Neutral Ge(Sn) (site 1 of 4) in ordered Sn0.4Ge0.6 (Cm, no. 8) (30-atom cell, Sn-rich) was studied in PET-OMat-S (machine-learned potential), where its E_f equals -0.03 eV.

Neutral H(i) in Ir6 Nb1 W1 (P-6m2, no. 187) (24-atom cell, from the pure elements) was studied in SG4 (remark: doubtful: it includes the strain energy of another functional's geometry), where its E_f equals 0.62 eV.

Within PET-OMat-S (machine-learned potential), neutral H(i) in Pt4 Si1 (P4/nmm, no. 129) (40-atom cell, Si-rich) is found to have an E_f of 0.32 eV.

Within GGA-PBEsol, neutral Ag(Pd) (6-fold site) in Ag1 Au1 O4 Pd2 (P2/m, no. 10) (24-atom cell, from the pure elements) is found to have an E_f of 1.42 eV.

Within GGA-PBEsol, a neutral Na vacancy (site 2 of 2) in NaAuGe (Imm2) (24-atom cell, from the pure elements) is found to have an E_f of 1.72 eV.

Within PET-OMat-S (machine-learned potential), neutral V(Co) (next to 12 Co) in Co7 Mn1 (Fm-3m, no. 225) (32-atom cell, Co-rich) is found to have an E_f of 2.02 eV.

Within vdW-DF-cx, neutral V(Mg) in Cd1 Mg1 O4 Zn2 (Pmm2, no. 25) (32-atom cell, from the pure elements) (remark: doubtful: it includes the strain energy of another functional's geometry) is found to have an E_f of 8.54 eV.

Within PET-MAD-S 1.6 (machine-learned potential), a neutral Pt vacancy (next to 12 Pt) in MoPt7 (I4/mmm) (40-atom cell, Pt-rich) is found to have an E_f of 1.34 eV.

Within r²SCAN, neutral Ga(Pd) in Ga1 Mg1 Pd1 (P-6m2, no. 187) (36-atom cell, from the pure elements) (remark: doubtful) is found to have an E_f of 1.27 eV.

Within PET-OMAD-S (machine-learned potential), a neutral H interstitial in Ti2WMoS8 (Imm2) (24-atom cell, from the pure elements) (remark: doubtful: it includes the strain energy of another functional's geometry) is found to have an E_f of -0.12 eV.

Neutral V(S) (site 3 of 3) in ordered MoS1.5Te0.5 (Pmc2_1, no. 26) (24-atom cell, from the pure elements) was studied in r²SCAN (remark: doubtful: it includes the strain energy of another functional's geometry), where its E_f equals 3.09 eV.

Within r²SCAN, neutral V(Sb) in Ca5 Sb1 Zn2 (Fmmm, no. 69) (32-atom cell, from the pure elements) is found to have an E_f of 3.30 eV.

Within GGA-PBEsol, neutral V(Se) (next to 4 Ca) in Ba1 Ca2 Se4 Zn1 (Cmcm, no. 63) (32-atom cell, from the pure elements) is found to have an E_f of 4.21 eV.

Within GGA-PBEsol, neutral V(Al) in Al1 Sb3 Zr5 (P6_3/mcm, no. 193) (36-atom cell, from the pure elements) is found to have an E_f of 1.31 eV.

Neutral V(Sc) (4-fold site) in Sc3 Si2 (P4/mbm, no. 127) (30-atom cell, Sc-rich) was studied in PET-MAD-S 1.6 (machine-learned potential), where its E_f equals 2.26 eV.

Within r²SCAN, neutral V(B) in B1 C3 Sc3 (P4/mmm, no. 123) (28-atom cell, from the pure elements) is found to have an E_f of 2.38 eV.

Neutral V(Ge) (next to 5 Ge and 5 Mo) in Ge7 Mo3 Si1 Ta1 (Pm, no. 6) (24-atom cell, from the pure elements) was studied in GGA-PBEsol, where its E_f equals 3.63 eV.

Neutral V(Ir) in Al4 Cu2 Ir1 (Cmmm, no. 65) (28-atom cell, from the pure elements) was studied in r²SCAN (remark: doubtful), where its E_f equals 3.48 eV.

Neutral Ti(Sb) (next to 10 Ti) in Pt1 Sb5 Ti10 (I422, no. 97) (32-atom cell, from the pure elements) was studied in GGA-PBEsol, where its E_f equals 2.18 eV.

Within GGA-PBEsol, neutral Al(Sb) (next to 1 Al and 3 Ga) in Al3 As6 Ga5 Sb2 (Pm, no. 6) (32-atom cell, from the pure elements) (remark: doubtful) is found to have an E_f of 1.68 eV.

Neutral Sn(Si) (next to 2 C) in C3 Ge1 Si3 Sn1 (C2, no. 5) (32-atom cell, from the pure elements) was studied in PET-MAD-S 1.6 (machine-learned potential), where its E_f equals 2.12 eV.

Within r2SCAN+rVV10, neutral V(Al) (site 2 of 4) in Al6 As5 Sb1 (Pmm2, no. 25) (48-atom cell, from the pure elements) is found to have an E_f of 4.58 eV.

Within SOGGA, neutral Ti(Hg) in Cd1 Hg2 Ti1 (P4/mmm, no. 123) (32-atom cell, from the pure elements) (remark: doubtful: it includes the strain energy of another functional's geometry) is found to have an E_f of 0.37 eV.

Within vdW-DF, neutral V(Cs) (next to 4 As and 8 Cs) in As1 Cs3 (P6_3cm, no. 185) (24-atom cell, Cs-rich) (remark: doubtful: it includes the strain energy of another functional's geometry) is found to have an E_f of 0.78 eV.

Within r²SCAN, neutral O(i) in B6 Fe3 Ni20 (Fm-3m, no. 225) (29-atom cell, from the pure elements) (remark: doubtful: it includes the strain energy of another functional's geometry) is found to have an E_f of 2.63 eV.

Within r²SCAN, neutral In(Al) (site 1 of 3) in ordered In0.25Al0.75N (P2_1, no. 4) (32-atom cell, from the pure elements) is found to have an E_f of 3.27 eV.

Within r²SCAN, neutral V(O) in cubic SrTiO3 (Pm-3m, no. 221) (40-atom cell, from the pure elements) (remark: doubtful) is found to have an E_f of 5.93 eV.

Within mBEEF, a neutral Al vacancy (site 3 of 4) in InAlPSb (Cm) (32-atom cell, from the pure elements) (remark: doubtful: it includes the strain energy of another functional's geometry) is found to have an E_f of 3.08 eV.

Neutral V(Zn) (site 4 of 4) in Hg1 S3 Se2 Zn4 (Imm2, no. 44) (30-atom cell, from the pure elements) was studied in LDA (remark: doubtful: it includes the strain energy of another functional's geometry), where its E_f equals 3.78 eV.

Within MACE-MPA-0 (machine-learned potential), neutral V(Co) in Co2 Cu1 Ti1 (P4/mmm, no. 123) (32-atom cell, from the pure elements) is found to have an E_f of 1.41 eV.

Within rev-vdW-DF2, neutral V(W) (next to 2 S and 4 Se) in S1 Se1 W1 (Pm, no. 6) (24-atom cell, from the pure elements) is found to have an E_f of 4.75 eV.

Within r²SCAN, neutral V(Zn) (next to 8 Ag and 4 Zn) in Ag4 Zn3 (I4/mmm, no. 139) (35-atom cell, Zn-rich) (remark: doubtful) is found to have an E_f of 0.49 eV.